{"formula": "titanium as an impurity at the Σ = 11 (332) symmetrical tilt boundary about [1-10] in b.c.c. molybdenum", "case": "number of solute atoms per unit GB area = 1.07 nm⁻²", "xc": "r2SCAN meta-GGA", "remark": "this method missed its lab check; the solute's site lies off the boundary plane", "segregation energy from its most stable site in bulk Mo (negative if bound) (most stable site) [eV]": 0.10}